DFT-r2SCAN run on trigonal Cr1 Eu1 O6 Po1 (P-31c, no. 163) finished: energy of formation = -1.93 eV/atom
DFT-r2SCAN run on monoclinic C3 F1 Lu1 Na4 O9 (Cc, no. 9) finished: energy of formation = -2.23 eV/atom